Simulation summary

orthorhombic ordered InTe0.5Se0.5 (Pmn21, No. 31) was studied in rev-vdW-DF2, where its calculated highest occupied to lowest unoccupied eigenvalue gap equals 0.089 eV.

Within HSEsol, Ti incorporated on the In sublattice in rhombohedral InGaAsSb (R3m, No. 160) (substituted fraction x = 1/7) is found to have a calculated highest occupied to lowest unoccupied eigenvalue gap of 0.000 eV.

Neutral As on the P site (site 2 of 3) in monoclinic Ga6P3AsSb2 (Pm, No. 6) (24-site supercell) was studied in PBE+D3(BJ), where its calculated highest occupied to lowest unoccupied eigenvalue gap equals 0.000 eV.

Within GGA-PBEsol, Cd3Ag2Hg10Te15 (C2) (middle pair) is found to have a calculated highest occupied to lowest unoccupied eigenvalue gap of 0.000 eV.

S incorporated on the As sublattice (site 1 of 2) in trigonal Ga3As2Sb (P3m1, No. 156) (substituted fraction x = 1/8) was studied in r²SCAN, where its calculated highest occupied to lowest unoccupied eigenvalue gap equals 0.000 eV.

Within GGA-PBEsol, Si incorporated on the N sublattice in tetragonal Ga4NPAs2 (I-4, No. 82) (substituted fraction x = 1/4) is found to have a calculated highest occupied to lowest unoccupied eigenvalue gap of 0.000 eV.

monoclinic Mg3Sb2 (C2/m, No. 12) (-2% biaxial strain in the (10-10) plane) was studied in PBE+D3(BJ), where its calculated highest occupied to lowest unoccupied eigenvalue gap equals 0.000 eV.

Within HSE06@PBE, a neutral vacancy on the Si sublattice (site 1 of 2) in tetragonal HfSi5N8 (I-4, No. 82) (28-site supercell) is found to have a calculated highest occupied to lowest unoccupied eigenvalue gap of 1.354 eV.